bare TaN(100), cubic phase, distorted, reaction Ru(dmbd)(CO)3 → C9H9O3Ru* + H* (by C-H scission, with the H going to the surface's N; Ru(dmbd)(CO)3 = tricarbonyl(2,3-dimethylbutadiene)ruthenium), 1.54 nm² cell by r²SCAN+rVV10 (remark: a structure isn't fully relaxed; the ideal slab's distortion is peculiar to this cell) => H-N distance at the transition state (a bond that the reaction forms) 1.26 Å, C-H distance at the transition state (a bond that the reaction breaks) 1.53 Å, lower bound on the transition state's imaginary frequency 1327 cm-1
TiN(111), with a full layer of O in the places of the next N, and H on one O in three, carrying the product of O-H* + Mo(NMe2)4 → O-Mo(NMe2)3* + HNMe2, reaction Mo(NMe2)3* + H2 → MoH(NMe2)2* + HNMe2, 0.93 nm² cell by r²SCAN+rVV10 (remark: the precursor's own reaction is doubtful) => H-N distance at the transition state (a bond that the reaction forms) 1.39 Å, Mo-H distance at the transition state (a bond that the reaction forms) 1.98 Å, H-H distance at the transition state (a bond that the reaction breaks) 0.93 Å, Mo-N distance at the transition state (a bond that the reaction breaks) 2.16 Å, lower bound on the transition state's imaginary frequency 1084 cm-1, zero-point correction to the transition-state energy (relative to the separated reactants) 0.10 eV
hydroxylated hexagonal La2O3(0001) slab with a surface OH concentration of 10.0 nm⁻², reaction O-H* + HfCp(NMe2)3 → O-Hf(C5H5)(NMe2)2* + HNMe2 (HfCp(NMe2)3 = (cyclopentadienyl)tris(dimethylamido)hafnium), 1.20 nm² cell by r²SCAN+rVV10 (remark: the slab has a lower form; the surface has many forms, and lower ones may exist) => H-N distance at the transition state (a bond that the reaction forms) 1.37 Å, Hf-O distance at the transition state (a bond that the reaction forms) 2.16 Å, O-H distance at the transition state (a bond that the reaction breaks) 1.15 Å, Hf-N distance at the transition state (a bond that the reaction breaks) 2.35 Å, lower bound on the transition state's imaginary frequency 738 cm-1, zero-point correction to the transition-state energy (relative to the separated reactants) 0.02 eV
Si0.5Ge0.5(100)-2×1 surface with one hydrogen atom bonded to each end of every dimer, reaction Ge-H* + Hf(NEtMe)4 → Ge-Hf(NEtMe)3* + HNEtMe (Hf(NEtMe)4 = tetrakis(ethylmethylamido)hafnium), 1.22 nm² cell by r²SCAN+rVV10 (remark: crowded by its periodic images; one random arrangement of the alloy) => H-N distance at the transition state (a bond that the reaction forms) 1.43 Å, Hf-Ge distance at the transition state (a bond that the reaction forms) 4.33 Å, Ge-H distance at the transition state (a bond that the reaction breaks) 1.77 Å, Hf-N distance at the transition state (a bond that the reaction breaks) 2.14 Å, lower bound on the transition state's imaginary frequency 834 cm-1, zero-point correction to the transition-state energy (relative to the separated reactants) 0.00 eV
amorphous Si3N4 with 4.3 NH2 and 4.3 NH per nm², carrying the product of N-H* + CoCp2 → N-Co(C5H5)* + CpH, reaction Co(C5H5)* + H2 → CoH(C5H5)* + H* (with that H on an atom that held the fragment), 1.16 nm² cell by r²SCAN+rVV10 (remark: one patch of a glass that a learned potential made; the precursor's own reaction is doubtful; the reference surface relaxed to a lower form; the slab has a lower form) => H-N distance at the transition state (a bond that the reaction forms) 1.48 Å, Co-H distance at the transition state (a bond that the reaction forms) 1.58 Å, H-H distance at the transition state (a bond that the reaction breaks) 0.99 Å, lower bound on the transition state's imaginary frequency 913 cm-1, zero-point correction to the transition-state energy (relative to the separated reactants) 0.11 eV
amorphous HfO2 surface bearing 6.7 OH groups per nm², reaction O-H* + Mo(NMe2)4 → O-Mo(NMe2)3* + HNMe2 (Mo(NMe2)4 = tetrakis(dimethylamido)molybdenum), 1.19 nm² cell by r²SCAN+rVV10 (remark: its electronic state is in doubt; one patch of a glass that a learned potential made) => H-N distance at the transition state (a bond that the reaction forms) 1.32 Å, Mo-O distance at the transition state (a bond that the reaction forms) 2.28 Å, O-H distance at the transition state (a bond that the reaction breaks) 1.18 Å, Mo-N distance at the transition state (a bond that the reaction breaks) 2.20 Å, lower bound on the transition state's imaginary frequency 834 cm-1, zero-point correction to the transition-state energy (relative to the separated reactants) 0.09 eV
Si(100)-(2×1), with one NH2 and one H on each dimer, and every NH2 on the same side of the row, reaction N-H* + Hf(NEtMe)4 → N-Hf(NEtMe)3* + HNEtMe (Hf(NEtMe)4 = tetrakis(ethylmethylamido)hafnium), 1.18 nm² cell by r²SCAN+rVV10 (remark: crowded by its periodic images) => H-N distance at the transition state (a bond that the reaction forms) 1.37 Å, Hf-N distance at the transition state (a bond that the reaction forms) 2.37 Å, N-H distance at the transition state (a bond that the reaction breaks) 1.25 Å, Hf-N distance at the transition state (a bond that the reaction breaks) 2.24 Å, lower bound on the transition state's imaginary frequency 1130 cm-1, zero-point correction to the transition-state energy (relative to the separated reactants) -0.03 eV
amorphous InGaZnO4 with 6.9 OH per nm², reaction O-H* + Hf(NEtMe)4 → O-Hf(NEtMe)3* + HNEtMe (Hf(NEtMe)4 = tetrakis(ethylmethylamido)hafnium), 2.33 nm² cell by r²SCAN+rVV10 (remark: one patch of a glass that a learned potential made; other bonds change too; the slab has a lower form) => H-N distance at the transition state (a bond that the reaction forms) 1.30 Å, Hf-O distance at the transition state (a bond that the reaction forms) 2.91 Å, O-H distance at the transition state (a bond that the reaction breaks) 1.19 Å, Hf-N distance at the transition state (a bond that the reaction breaks) 2.18 Å, lower bound on the transition state's imaginary frequency 664 cm-1, zero-point correction to the transition-state energy (relative to the separated reactants) 0.04 eV
AlN(0001), with NH2 on three in four of the top Al atoms and NH3 on the rest, carrying the product of N-H* + Mo(NMe2)4 → N-Mo(NMe2)3* + HNMe2, reaction Mo(NMe2)3* + H2 → MoH(NMe2)2* + HNMe2, 1.00 nm² cell by r²SCAN+rVV10 (remark: the polar slab has an unscreened field; the precursor's own reaction is doubtful; the reference surface relaxed to a lower form) => H-N distance at the transition state (a bond that the reaction forms) 1.47 Å, Mo-H distance at the transition state (a bond that the reaction forms) 1.88 Å, H-H distance at the transition state (a bond that the reaction breaks) 0.91 Å, Mo-N distance at the transition state (a bond that the reaction breaks) 2.30 Å, lower bound on the transition state's imaginary frequency 670 cm-1, zero-point correction to the transition-state energy (relative to the separated reactants) 0.15 eV